With r²SCAN, we obtain for a Ga atom (neighbours O at 1.84, 1.90, 1.96, 2.00 and 2.07 Å; nearest metal Zn at 2.94 Å; 2.48 Å from the defect) at interstitial H (charge +1; as a hydroxyl; nearest metals Ga at 2.5 Å, Zn at 2.6 Å, Zn at 2.7 Å, In at 2.7 Å and Zn at 3.1 Å) in non-crystalline InGaZnO4 (remark: not checked against measurements; a learned potential made the glass; without the cell's charged background, about 0.2 eV higher per unit of positive charge; with the core hole its sign may differ) a ΔE_B(Ga 1s, initial state) with respect to the pristine-film Ga average of 0.18 eV and a change in the atom's initial-state Ga 1s binding energy on introducing the defect of 0.36 eV.
With r²SCAN, we obtain for a Ga atom (bonded to 4 O; 3.82 Å from the defect) at interstitial H (charge +1; as a hydroxyl; nearest metals Ga at 2.4 Å, Ga at 2.6 Å, Ga at 2.6 Å, Ga at 2.8 Å and Ga at 3.4 Å) in amorphous Ga-Zn oxide (Ga:Zn = 5:1) (remark: not checked against measurements; a learned potential made the glass; includes a lasting rearrangement of the glass; without the cell's charged background, about 0.2 eV higher per unit of positive charge; with the core hole its sign may differ) a ΔE_B(Ga 1s, initial state) with respect to the pristine-film Ga average of 0.37 eV and a change in the atom's initial-state Ga 1s binding energy on introducing the defect of 0.06 eV.
Calculations on a Ga atom (bonded to 4 O; 3.88 Å from the defect) at interstitial H (charge +1; as a hydroxyl; nearest metals Zn at 2.3 Å, Zn at 2.3 Å, In at 2.6 Å, Ga at 2.8 Å and In at 3.0 Å) in amorphous In-Ga-Zn oxide (In:Ga:Zn = 2:1:1) with r²SCAN (remark: not checked against measurements; a learned potential made the glass; without the cell's charged background, about 0.2 eV higher per unit of positive charge; with the core hole its sign may differ) yield a ΔE_B(Ga 1s, initial state) with respect to the pristine-film Ga average of 0.05 eV and a change in the atom's initial-state Ga 1s binding energy on introducing the defect of 0.07 eV.
With r²SCAN, we obtain for a Ga atom (bonded to 5 O; 3.74 Å from the defect) at an O vacancy (charge +2; the missing O was bonded to 2 In, 1 Ga and 1 Zn; nearest metals In at 2.1 Å, Ga at 2.2 Å, Zn at 2.5 Å, Zn at 3.6 Å and In at 3.6 Å) in amorphous In-Ga-Zn-O (In:Ga:Zn = 1:3:2) (remark: not checked against measurements; a learned potential made the glass; without the cell's charged background, about 0.2 eV higher per unit of positive charge; with the core hole its sign may differ) a ΔE_B(Ga 1s, initial state) with respect to the pristine-film Ga average of 0.52 eV and a change in the atom's initial-state Ga 1s binding energy on introducing the defect of 0.18 eV.
Calculations on a Ga atom (bonded to 4 O; 3.52 Å from the defect) at an O vacancy holding two H (charge 0; as two H on metals; the missing O was bonded to 1 Ga and 3 Zn; nearest metals Zn at 2.0 Å, Zn at 2.1 Å, Ga at 2.6 Å, Zn at 2.8 Å and Zn at 3.3 Å) in amorphous In-Ga-Zn-O (In:Ga:Zn = 1:3:6) with r²SCAN (remark: not checked against measurements; a learned potential made the glass; with the core hole its sign may differ) yield a ΔE_B(Ga 1s, initial state) with respect to the pristine-film Ga average of 0.26 eV and a change in the atom's initial-state Ga 1s binding energy on introducing the defect of 0.10 eV.
With r²SCAN, we obtain for a Ga atom (bonded to 6 O; to 5 O without the defect; 3.96 Å from the defect) at interstitial H (charge -1; as H on metal; nearest metals Zn at 1.7 Å, Zn at 1.7 Å, Ga at 2.5 Å, Zn at 3.0 Å and Ga at 3.2 Å) in amorphous In-Ga-Zn-O (In:Ga:Zn = 1:1:2) (remark: not checked against measurements; a learned potential made the glass; usually not the lowest form at this charge; without the cell's charged background, about 0.2 eV higher per unit of positive charge; with the core hole its sign may differ) a ΔE_B(Ga 1s, initial state) with respect to the pristine-film Ga average of -0.13 eV and a change in the atom's initial-state Ga 1s binding energy on introducing the defect of -0.37 eV.
With r²SCAN, we obtain for a Ga atom (bonded to 4 O; 3.18 Å from the defect) at an O vacancy holding two H (charge 0; as two H on metals; the missing O was bonded to 1 In and 3 Zn; nearest metals Zn at 1.9 Å, Zn at 2.1 Å, Zn at 2.3 Å, In at 2.6 Å and Zn at 3.1 Å) in amorphous In-Ga-Zn-O (In:Ga:Zn = 1:1:4) (remark: not checked against measurements; a learned potential made the glass; with the core hole its sign may differ) a ΔE_B(Ga 1s, initial state) with respect to the pristine-film Ga average of 0.45 eV and a change in the atom's initial-state Ga 1s binding energy on introducing the defect of 0.11 eV.
Calculations on a Ga atom (neighbours O at 1.90, 1.92, 1.95 and 1.98 Å; H at 1.57 Å; nearest metal Ga at 2.83 Å; 1.57 Å from the defect) at interstitial H (charge -1; as H on metal; nearest metals Ga at 1.6 Å, Ga at 2.3 Å, Ga at 2.6 Å, Ga at 2.7 Å and Ga at 3.1 Å) in amorphous Ga2O3 with r²SCAN (remark: not checked against measurements; a learned potential made the glass; usually not the lowest form at this charge; includes a lasting rearrangement of the glass; without the cell's charged background, about 0.2 eV higher per unit of positive charge; with the core hole its sign may differ) yield a ΔE_B(Ga 1s, initial state) with respect to the pristine-film Ga average of -0.28 eV and a change in the atom's initial-state Ga 1s binding energy on introducing the defect of -0.22 eV.
Calculations on a Ga atom (bonded to 5 O; 4.00 Å from the defect) at an O vacancy holding one H (charge -1; as H on metal; the missing O was bonded to 3 Ga; nearest metals Ga at 1.4 Å, Zn at 2.0 Å, Ga at 2.3 Å, Zn at 3.0 Å and Ga at 3.2 Å) in amorphous In-Ga-Zn-O (In:Ga:Zn = 1:2:1) with r²SCAN (remark: not checked against measurements; a learned potential made the glass; metals trap two of the electrons, and in HSE06 such forms are almost never as stable as charge +1; without the cell's charged background, about 0.2 eV higher per unit of positive charge; with the core hole its sign may differ) yield a ΔE_B(Ga 1s, initial state) with respect to the pristine-film Ga average of 0.19 eV and a change in the atom's initial-state Ga 1s binding energy on introducing the defect of 0.36 eV.
With r²SCAN, we obtain for a Ga atom (neighbours O at 1.81, 1.84, 1.87 and 1.87 Å; nearest metal Ga at 3.10 Å; 3.6 Å from the defect) at an O vacancy (charge +2; the missing O was bonded to 1 In and 2 Ga; nearest metals Ga at 1.8 Å, Ga at 2.2 Å, In at 2.7 Å, Ga at 3.5 Å and Ga at 3.5 Å) in amorphous In-Ga oxide (In:Ga = 1:2) (remark: not checked against measurements; a learned potential made the glass; includes a lasting rearrangement of the glass; without the cell's charged background, about 0.2 eV higher per unit of positive charge; with the core hole its sign may differ) a ΔE_B(Ga 1s, initial state) with respect to the pristine-film Ga average of -0.41 eV and a change in the atom's initial-state Ga 1s binding energy on introducing the defect of -0.50 eV.
Calculations on a Ga atom (bonded to 4 O; 2.37 Å from the defect) at interstitial H (charge -1; as a hydroxyl; nearest metals Ga at 2.4 Å, Zn at 2.4 Å, Ga at 2.7 Å, Ga at 2.9 Å and Ga at 2.9 Å) in Ga-Zn-O in the amorphous phase (Ga:Zn at. ratio 2:1) with r²SCAN (remark: not checked against measurements; a learned potential made the glass; metals trap two of the electrons, and in HSE06 such forms are almost never as stable as charge +1; includes a lasting rearrangement of the glass; without the cell's charged background, about 0.2 eV higher per unit of positive charge; with the core hole its sign may differ) yield a ΔE_B(Ga 1s, initial state) with respect to the pristine-film Ga average of 0.65 eV and a change in the atom's initial-state Ga 1s binding energy on introducing the defect of 0.74 eV.
With r²SCAN, we obtain for a Ga atom (bonded to 4 O; 2.17 Å from the defect) at interstitial H (charge +1; as a hydroxyl; nearest metals Ga at 2.2 Å, Ga at 2.5 Å, Ga at 2.7 Å, In at 2.8 Å and Ga at 3.3 Å) in amorphous In-Ga-Zn oxide (In:Ga:Zn = 2:2:1) (remark: not checked against measurements; a learned potential made the glass; without the cell's charged background, about 0.2 eV higher per unit of positive charge; with the core hole its sign may differ) a ΔE_B(Ga 1s, initial state) with respect to the pristine-film Ga average of 0.03 eV and a change in the atom's initial-state Ga 1s binding energy on introducing the defect of 0.44 eV.
With r²SCAN, we obtain for a Ga atom (bonded to 4 O; to 5 O without the defect; 3.52 Å from the defect) at an O vacancy holding one H (charge -1; as H on metal; the missing O was bonded to 2 In and 1 Ga; nearest metals Ga at 1.7 Å, In at 2.3 Å, In at 2.4 Å, Ga at 3.1 Å and In at 3.2 Å) in In-Ga-O in the amorphous phase (In:Ga at. ratio 1:1) (remark: not checked against measurements; a learned potential made the glass; metals trap two of the electrons, and in HSE06 such forms are almost never as stable as charge +1; without the cell's charged background, about 0.2 eV higher per unit of positive charge; with the core hole its sign may differ) a ΔE_B(Ga 1s, initial state) with respect to the pristine-film Ga average of 0.49 eV and a change in the atom's initial-state Ga 1s binding energy on introducing the defect of 0.04 eV.